Q: What does PBE+U give for rhombohedral Au1 F3 Ni1 (R-3, no. 148)?
A: The largest spin moment on one atom is 1.830 μB.